Crystal & Space group & System & Functional & Remark & Result \\
\hline
AlN(10-10), with one NH2 on each top Al and one H on each top N & - & Cl atom (bonded to Al) of intact adsorbed AlCl3, coverage 1.08 per nm² & HSE06 ΔSCF on r²SCAN+rVV10 geometries & its lab check passed, but had no case like this & binding energy E$_{b}$ of the chlorine 2p3/2 level with respect to the vacuum level of the surface without adsorbates (calibrated to one measured line) 202.16 eV \\
CHC* dissociation to C2* + H* on the Ti$_{5}$Si$_{3}$(0001) surface exposing both Si and Ti & - & - & harmonic transition-state theory on r²SCAN+rVV10//rev-vdW-DF2 & the same calculation in rev-vdW-DF2 missed its lab check on barriers; run without spin, with rev-vdW-DF2's change with spin added; the program warned about an electronic state; an adsorbed atom has sunk below the surface & 300 °C reverse rate constant per site at unit coverages, log10(k/s⁻¹) -11.3 \\
a-Al$_{2}$SiO$_{5}$ & - & reaction Si-O + HCl → Si-Cl + H-O of one molecule with one Si-O bond, representative scissile bond of 1.61 Å, attacked Si center 4-fold coordinated by O, departing O 2-fold by Si with a bond angle of 144° & r²SCAN on r²SCAN+rVV10 geometries & barely checked against measurements; a learned potential made the glass; other bonds change too; probably about 0.2 eV too low, to judge by coupled cluster on molecules; the search is unsure in glasses with a metal; includes the molecule's move from another atom, where it may react more easily & ΔE‡ relative to the molecule's lowest minimum beside the bond 2.80 eV \\
low-density amorphous structure of InGaZnO$_{4}$ at 4.75 grams per cubic centimetre & - & Zn atom (neighbours O at 1.94, 1.94 and 2.03 Å; H at 1.62 Å; nearest metal Ga at 2.84 Å; 1.62 Å from the defect) at an O vacancy holding one H (charge -1; as H on metal; the missing O was bonded to 3 In; nearest metals In at 1.7 Å, In at 1.7 Å, In at 2.2 Å, Zn at 3.1 Å and Zn at 3.3 Å) & r2SCAN meta-GGA & such values missed their lab check; a learned potential made the glass; it may ionize in a larger cell; metals trap two of the electrons, and in HSE06 such forms are almost never as stable as charge +1 & nuclear quadrupole coupling constant C_Q of ⁶⁷Zn 18.3 MHz; quadrupolar asymmetry parameter η$_{Q}$ 0.37 \\
loss of one H atom from adsorbed CH$_{2}$F$_{2}$ to the Rh(100) surface, leaving CHF$_{2}$* and H* & - & - & harmonic transition-state theory on RPBE//rev-vdW-DF2 & the reactant is unbound in this method, so this means little & log10 k$_{f}$(200 °C) in s⁻¹ 5.1; log10 k$_{f}$(300 °C) in s⁻¹ 6.3; log10 k$_{f}$(400 °C) in s⁻¹ 7.1 \\
monoclinic Ga$_{2}$O$_{3}$ & - & Be$_\text{Ga}$–Ge$_\text{Ga}$ center, charge +1, spin 1/2, on the Ga site with 4 O at a mean 1.84 Å and the Ga site with 4 O at a mean 1.84 Å, about C1 symmetry, nucleus: Ge with 4 O at 1.76 to 1.78 Å, part of the defect, 3.35 Å from the atom with the most spin & HSE06 hybrid DFT & the isotropic part lacks core polarization & ⁷³Ge isotropic HF parameter a 0.26 MHz; uniaxial part (A∥ − A$_{iso}$)/2 of the Ge-73 hyperfine tensor -0.06 MHz \\
a Ga vacancy near the interface of pseudomorphic In0.5Ga0.5As on InP(001) & - & 5.2 Å into the In0.5Ga0.5As from interface 1, at a site bonded to 4 As & HSE06 hybrid DFT & one site in one model; one charge is only metastable; the defect moves or rebonds away from this site; a broken-symmetry spin state; this method missed its lab check; includes rebonding & mass-weighted distortion ΔQ (0/-1) 21.3 amu^½ Å \\
amorphous indium-zinc oxide (2:1 In:Zn) & - & O atom (bonded to 1 In and 3 Zn; 3.69 Å from the defect) at interstitial H (charge -1; as a hydroxyl; nearest metals Zn at 2.2 Å, In at 2.3 Å, In at 2.4 Å, In at 2.6 Å and Zn at 2.7 Å) & LAK on r²SCAN geometries & such values missed their lab check; a learned potential made the glass; it may ionize in a larger cell; metals trap two of the electrons, and in HSE06 such forms are almost never as stable as charge +1; includes a lasting rearrangement of the glass & C_Q (e²qQ/h) of ¹⁷O -2.36 MHz \\
rutile GeO$_{2}$ & - & Hg$_\text{Ge}$, μ$_{tot}$(q = 0) = 2 μB, μ$_{tot}$(q = -1) = 1 μB & r²SCAN + one-dimensional multiphonon theory with HSE06 coupling & other routes probably dominate; such values missed their lab check badly, and real capture can be far faster & direct nonradiative multiphonon hole capture cross section at room temperature, initial charge state -1 1e-21 cm² \\
cubic Pt & Fm$\bar{3}$m & I bound to a monovacancy, nearest neighbors of I: 12 Pt & r2SCAN meta-GGA & run without spin, though r2SCAN would give the crystal moments & shortest iodine-platinum distance 2.84 angstrom; I offset from the closest perfect-lattice Pt position (a vacancy) 0.00 angstrom \\
interstitial H near the interface of Al2SiO5 on GaN(0001) & - & 2.8 Å into the amorphous Al2SiO5 from interface 2, the N face, (000-1), of GaN against Al2SiO5, bonded to 1 O at charge +1, bonded to 1 Al at charge -1 & HISS & one site in one model; its depth differs with its charge; the same calculation in HSE06 missed its lab check & defect transition level (+1/-1) above E$_{V}$ of GaN 3.22 eV \\
hydrogenated amorphous silicon carbonitride (SiCN:H) with 21% H (modelled as Si46N32C26H28) & - & reaction Si-H + HCl → Si-Cl + H2 of one molecule with one Si-H bond, at one 1.5 Å bond picked as typical, with the attacked Si bonded to H at 1.50, C at 1.82, C at 1.84 and C at 1.88 Å, and the leaving H to 1 Si, in the product & r²SCAN+rVV10 & the glass is a bond-switching model & distance of the molecule's chlorine atom from the attacked silicon atom 2.12 angstrom \\